First-principles data

## orthorhombic Ti12AlSn3 (Pmmm)
DFT (r2SCAN) results
net spin moment (with spin-orbit coupling): 11.68 μB per formula unit

## tetragonal TiNb2Ga (P4/mmm)
DFT (r2SCAN) results
states at the Fermi level: 0.99 per eV per atom